DFT results

Q: What does HSE06 give for a substitutional Bi impurity at the Si site in 4H-SiC (Wyckoff site 2b, CN = 4 (C), d_avg = 1.89 Å, elemental reservoirs) (remark: a lower state may be missing; not checked against measurements)?
A: The E_form (E_F at midgap) is 5.50 eV, the q minimizing the formation energy E_f(q) at E_F = E_g/2 above the VBM is 1 e and the formation energy (charge +1, Fermi level at VBM) is 3.94 eV.

Task: estimate the LAK on r2SCAN geometries result for an O atom (bonded to 1 In and 3 Zn; 3.70 Å from the defect) at an O vacancy (charge +2; the missing O was bonded to 1 In and 3 Zn; nearest metals In at 1.6 Å, Zn at 2.5 Å, Zn at 2.5 Å, Zn at 2.7 Å and Ga at 3.0 Å) in In-Ga-Zn oxide (amorphous, 1:1:4 metal atomic ratio) (remark: such values missed their lab check; a learned potential made the glass; the sign means little, as η is near 1).
Answer: nuclear quadrupole coupling constant C_Q of ¹⁷O 1.26 MHz

Task: estimate the PBE0-D3(BJ) result for gaseous Hf(NMe2)4(C2H4).
Answer: shortest Hf-N bond in the coordination sphere of the central atom 2.028 angstrom, maximum centre–ligand Hf–N bond distance 2.046 angstrom, shortest Hf-C bond in the coordination sphere of the central atom 4.258 angstrom, maximum centre–ligand Hf–C bond distance 4.428 angstrom, central Hf atomic charge from intrinsic atomic orbitals 1.37 e and QTAIM charge on the central Hf 2.45 e

Q: What does transition-state theory on optB88-vdW//r2SCAN+rVV10 (no better than guessing on published processes) give for the initial uptake of HfCl4 after the inhibitor 3-hexyne (100 Pa; a layer with a one-molecule gap in each cell wherever it stays) on adsorbate-free Cu(111) paired with beta-Si3N4(0001) having 6.0 OH and 6.0 NH per square nanometre (10 Pa precursor partial pressure) (remark: r2SCAN+rVV10 missed its lab check on sticking probabilities; first steps on ideal surfaces, not a film's selectivity; the limits are for a further step that takes 1 s or no time; the slab has a lower form; this approach missed its lab check on selectivity; uptake on hydroxylated Si3N4 may be too low)?
A: The lower-bound log₁₀ uptake-rate ratio, Cu(111)/hydroxylated Si3N4, at 150 °C is -8.1, the lower-bound log₁₀ uptake-rate ratio, Cu(111)/hydroxylated Si3N4, at 250 °C is -9.6, the lower-bound log₁₀ uptake-rate ratio, Cu(111)/hydroxylated Si3N4, at 350 °C is -4.6, the upper limit of log10 of the uptake rate on Cu(111) over that on hydroxylated Si3N4 at 150 °C is 6.5, the upper limit of log10 of the uptake rate on Cu(111) over that on hydroxylated Si3N4 at 250 °C is 6.2 and the upper limit of log10 of the uptake rate on Cu(111) over that on hydroxylated Si3N4 at 350 °C is 6.0.

Q: What does HSE06//r2SCAN+rVV10 give for the removal of one surface atom as H2O(g) on initially clean MgO(100) with 5.7 adsorbed HF molecules per nm² (1.41 nm² supercell) (remark: not checked against measurements; a rebuilt layer, which a real surface needn't reach; an upper bound)?
A: The ΔE_removal at the most favorable site found, with any ligands drawn from the surface is 3.45 eV.

Q: What does r2SCAN+rVV10 on r2SCAN geometries give for the recoil ejection of GeH from the surface of Si0.5Ge0.5(100), with OH on each dimer's Si and H on its Ge, on alternate sides of the row (kick along the outward normal to the group GeH as a whole, which has 1 Ge-Ge and 2 Ge-Si bonds to the surface and whose Ge lies 2.12 Å below the highest atom, 1.22 nm² cell at 0 K) (remark: not checked against measurements)?
A: The frozen-geometry removal energy E_rem of neutral GeH is 6.26 eV.

Task: estimate the PBEsol result for wurtzite AlN with B on 6.25% of the cation sites (stress-free, one quasi-random Al45B3N48 cell) (remark: not checked against measurements).
Answer: a-axis length 3.080 angstrom and lattice parameter c 4.933 angstrom

Task: estimate the detailed balance with unit sticking on r2SCAN+rVV10//rev-vdW-DF2 result for the BH2F/Rh(111) adsorption system (remark: the same calculation in rev-vdW-DF2 missed its lab check on binding energies; some starts fell apart, so it may be short-lived; the slab's lower magnetic state isn't used).
Answer: log10 of the rate constant for desorption in s⁻¹ at 200 °C 12.5, log10 of the rate constant for desorption in s⁻¹ at 300 °C 12.5 and log10 of the rate constant for desorption in s⁻¹ at 400 °C 12.5